crystal & space group & case & functional & remark & result \\
\hline
tetragonal lead tellurite & - & temperature: 300 & Boltzmann equation in the hybrid HSE06 & - & mean ratio of phonon linewidth to phonon frequency at 300 K from the Boltzmann equation with HSE06 force constants 9.86 % \\
CuZnO$_2$ & P4$_2$/mmc, tetragonal & temperature: 300 & Boltzmann equation in the hybrid HSE06 & - & mean ratio of phonon linewidth to phonon frequency at 300 K from the Boltzmann equation with HSE06 force constants 1.02 %; off-diagonal share of the lattice thermal conductivity at 300 K in an HSE06 BTE calculation 0.72 % \\
MnRh$_2$O$_4$ & Fd$\bar{3}$m, cubic & temperature: 300 & Boltzmann equation in the hybrid HSE06 & - & mean ratio of phonon linewidth to phonon frequency at 300 K from the Boltzmann equation with HSE06 force constants 0.30 %; off-diagonal share of the lattice thermal conductivity at 300 K in an HSE06 BTE calculation 0.74 % \\
Mg$_3$VO$_4$ & Pm$\bar{3}$m, cubic & temperature: 300 & Boltzmann equation in the hybrid HSE06 & - & mean ratio of phonon linewidth to phonon frequency at 300 K from the Boltzmann equation with HSE06 force constants 0.73 %; off-diagonal share of the lattice thermal conductivity at 300 K in an HSE06 BTE calculation 1.38 % \\
CsAg$_2$TaTe$_3$Se & Ama2, orthorhombic & temperature: 300 & Boltzmann equation in the hybrid HSE06 & relaxed again to a volume 10% larger than its try's & mean ratio of phonon linewidth to phonon frequency at 300 K from the Boltzmann equation with HSE06 force constants 13.79 % \\
NiMnF$_6$ & R$\bar{3}$, rhombohedral & temperature: 300 & Boltzmann equation in the hybrid HSE06 & - & mean ratio of phonon linewidth to phonon frequency at 300 K from the Boltzmann equation with HSE06 force constants 2.44 %; off-diagonal share of the lattice thermal conductivity at 300 K in an HSE06 BTE calculation 4.67 % \\
Lu2Cu3FeO6 & C2/m & temperature: 300, grain: 50 & Boltzmann equation in the hybrid HSE06 & - & mean ratio of phonon linewidth to phonon frequency at 300 K from the Boltzmann equation with HSE06 force constants 2.15 %; off-diagonal share of the lattice thermal conductivity at 300 K in an HSE06 BTE calculation 2.04 % \\
BaBiCuSe$_3$ & Pnma, orthorhombic & temperature: 300 & Boltzmann equation in the hybrid HSE06 & - & mean ratio of phonon linewidth to phonon frequency at 300 K from the Boltzmann equation with HSE06 force constants 9.43 % \\
MgNi$_3$O$_4$ & Pm$\bar{3}$m, cubic & temperature: 300 & Boltzmann equation in the hybrid HSE06 & - & mean ratio of phonon linewidth to phonon frequency at 300 K from the Boltzmann equation with HSE06 force constants 1.29 %; off-diagonal share of the lattice thermal conductivity at 300 K in an HSE06 BTE calculation 0.78 % \\
K$_6$MgBr$_2$Cl$_6$ & Fm$\bar{3}$m, cubic & temperature: 300 & Boltzmann equation in the hybrid HSE06 & - & mean ratio of phonon linewidth to phonon frequency at 300 K from the Boltzmann equation with HSE06 force constants 9.48 % \\
Rb$_2$SnTe$_3$ & P$\bar{1}$, triclinic & temperature: 300 & Boltzmann equation in the hybrid HSE06 & - & mean ratio of phonon linewidth to phonon frequency at 300 K from the Boltzmann equation with HSE06 force constants 8.93 % \\
Ba$_2$SrTeO$_6$ & R$\bar{3}$, rhombohedral & temperature: 300 & Boltzmann equation in the hybrid HSE06 & - & mean ratio of phonon linewidth to phonon frequency at 300 K from the Boltzmann equation with HSE06 force constants 8.75 % \\
Cu4Be10AuGa5S20 & I-4 & temperature: 300 & Boltzmann equation in the hybrid HSE06 & - & mean ratio of phonon linewidth to phonon frequency at 300 K from the Boltzmann equation with HSE06 force constants 1.25 % \\
Co$_4$Cr$_2$O$_9$ & P$\bar{3}$c1, trigonal & temperature: 300 & Boltzmann equation in the hybrid HSE06 & - & mean ratio of phonon linewidth to phonon frequency at 300 K from the Boltzmann equation with HSE06 force constants 0.34 %; off-diagonal share of the lattice thermal conductivity at 300 K in an HSE06 BTE calculation 1.06 % \\
CuSi$_2$O$_5$ & Pnma, orthorhombic & temperature: 300 & Boltzmann equation in the hybrid HSE06 & - & mean ratio of phonon linewidth to phonon frequency at 300 K from the Boltzmann equation with HSE06 force constants 3.09 %; off-diagonal share of the lattice thermal conductivity at 300 K in an HSE06 BTE calculation 15.53 % \\
ZnCo$_3$S$_4$ & I$\bar{4}$2m, tetragonal & temperature: 300 & Boltzmann equation in the hybrid HSE06 & - & mean ratio of phonon linewidth to phonon frequency at 300 K from the Boltzmann equation with HSE06 force constants 1.17 %; off-diagonal share of the lattice thermal conductivity at 300 K in an HSE06 BTE calculation 0.40 % \\